{"formula": "Hg₄BeSeTe₄", "sg": "R3m", "xc": "PET-OMAD-S (machine-learned potential)", "lowest optical phonon at the zone centre (negative if imaginary) [cm⁻¹]": 13.67}
{"formula": "ordered Ta₀.₇₅Nb₀.₂₅Co₂", "sg": "R3m", "case": "spins ferromagnetic", "xc": "PBEsol", "lattice constant a [Å]": 4.693, "lattice constant c [Å]": 22.99, "density [g/cm³]": 12.58, "mean distance to the nearest neighbour [Å]": 2.473}